According to DFT (r2SCAN), a Ge atom occupying a B lattice site (Ge_B) in AlBNP (P3m1) (site fraction 1/9) has a lattice constant a of 3.182 Å, a lattice constant c of 5.374 Å, a mean distance from the doped site to its nearest neighbour of 1.945 Å and a change in volume per atom of 2.913 %.